First-principles data

Task: estimate the DFT-r2SCAN result for a (110) slab of intermetallic TaNbWMo [P4mm, No. 99] (4.5 Å thick film).
Answer: work function 4.56 eV